| formula | symmetry | case | method | largest local d moment surviving at long times in the paramagnet [μ_B] | largest instantaneous d-shell moment m_inst [μ_B] |
|---|---|---|---|---|---|
| trigonal IrCu2 | P-3m1, no. 164 | cobalt substitutional on copper, sublattice concentration 1/18 | PBEsol+DMFT | 1.204 | 1.694 |